Calculated properties

According to r²SCAN on HSE06 geometries, the Fe_Mg defect in rock-salt magnesium monoxide (charge -1, spin 3/2, about D2h symmetry, nucleus: O with 5 Mg at 2.00 to 2.08 Å and 1 Fe at 2.23 Å, 2.23 Å from the atom with the most spin, mean of 4 alike) (remark: the sign means little, as η is near 1) has a C_Q(¹⁷O) of -0.34 MHz.